With r²SCAN+rVV10, we obtain for bulk body-centred tetragonal (P42/mnm) ZnO (remark: not checked against measurements) a volume per cation of 24.54 Å³ and an energy relative to bulk wurtzite (P63mc) of 76.7 meV per cation.